Simulation summary

| Formula | Symmetry | Case | Theory | Result |
|---|---|---|---|---|
| Cu₂ZrSSeTe (001) | C2/m | d_slab = 14.0 Å | PBEsol | surface energy per unit area 0.43 J/m2 |
| BaSrSiO₄ | P2₁/m | neutral Ba vacancy defect, 28-atom simulation cell | HSE06 | calculated width of the largest electronic gap close to EF 4.645 eV; calculated occupied-unoccupied gap 0.151 eV; cell spin magnetic moment 2 μ_B; maximum atom-resolved spin moment 0.522 μ_B |
| Ag2HgGeSe3Te | Cm | (010) surface, 4.2 Å film | HSE12 | EA 3.64 eV |
| Ru2B3 | P63/mmc | - | LDA | density of states within about 0.4 eV of the Fermi energy 0.225 states/eV per atom |